Formula & Symmetry & Functional & Formation energy per atom [eV/atom] \\
\hline
Pb2Th5O12 & C2/m & DFT (PBEsol) & -3.31 \\
BaCoNi4As3 & Cmcm & DFT (r2SCAN) & -0.49 \\
CaBeGe & P4/nmm & DFT (PBE) & -0.38 \\
PtRhO3F & Pm, #6 & DFT (r2SCAN) & -0.92 \\
Ra2LaBiO6 & I4/m, #87 & DFT (r2SCAN) & -2.55 \\
ZnB2Se4 & I-4 & r2SCANh & -0.36 \\
YbNi2P2 & I4/mmm & DFT (r2SCAN) & -1.04 \\
RbCuO & Cmcm, #63 & DFT (PBE) & -0.95 \\
La2PtAu & Amm2, #38 & DFT (r2SCAN) & -1.08 \\
GeH4 & I4_1, #80 & r2SCAN+rVV10 & 0.18 \\
CaAu2F12 & P-4m2, #115 & r2SCAN+rVV10 & -1.66 \\
Li3Ni2Mn3O8 & C2/m, #12 & r2SCAN+rVV10 & -1.92 \\